Computed values

formula	symmetry	case	theory	remark	magnetic moment per atom [μ_B/atom]
MnTl₂FCl₃	#71	-	HISS	not the ground state	0.71
Ga₅FeOs₄	#123	(110) in-plane biaxial strain of +0.8%	PBEsol	-	0.11
CoYSm	#71	(100) in-plane biaxial strain of -1%	PBEsol	doubtful	2.00
Co₅Y₂P₂	#123	(001) in-plane biaxial strain of -1.5%	optB86b-vdW	-	0.04
alpha-MoNiO₄	#12	(100) in-plane biaxial strain of +0.8%	PBEsol	-	0.33
W₃VSe₅Te₃	#156	-	r²SCAN+rVV10	-	0.11
CrInFCl₂	#123	magnetic ordering: UUD	HISS	-	0.27
TaRuPb₂O₆	#123	-	LDA (VWN)	-	0.04
Pt₇Co	#139	(001) in-plane biaxial strain of -0.8%	SOGGA	-	0.43
FeSbO4	I41md	-	optB88-vdW	-	0.00
ZnCo₃Ca₂	#166	-	LDA	-	0.50
UIrSi	Pnma	+0.5% biaxial strain in the (001) plane	EV93	-	0.45